Computed values

crystal  symmetry  case  method  result
Al1 Au1 La1  Imm2  -  r2SCAN+SOC  N(E) within ~0.4 eV of EF 0.540 states/eV per atom
C1 N4 Ta5  P-6m2  V(Ta)^{0} (site 1 of 3), 40-atom cell  hybrid DFT (HSE06)  N(E) within ~0.4 eV of EF 0.177 states/eV per atom
Ba2 Cr1 O6 Zr1  Fm-3m  Mo(Cr), 1 in 4  HLE17  N(E) within ~0.4 eV of EF 0.229 states/eV per atom; DOS spin polarization near EF 89.15 %; net spin magnetization integrated over the cell 8 μ_B; highest spin magnetic moment among all atomic sites 2.783 μ_B
PtTe2 (platinum ditelluride)  P-3m1  Sb(Pt), 1 in 9  hybrid DFT (HSE06)  N(E) within ~0.4 eV of EF 0.288 states/eV per atom
Co2 Fe1 S4  I41/amd  Cu(Fe), 1 in 4  SOGGA  N(E) within ~0.4 eV of EF 0.603 states/eV per atom
N6 Ti1 V1 W4  Pm  -  DFT (PBEsol)  N(E) within ~0.4 eV of EF 0.422 states/eV per atom
La8SnBi3Te4  R-3m  -  DFT-LDA  N(E) within ~0.4 eV of EF 0.475 states/eV per atom
Cu2 Fe2 La3 Si4  Immm  -  DFT (PBEsol)  N(E) within ~0.4 eV of EF 0.719 states/eV per atom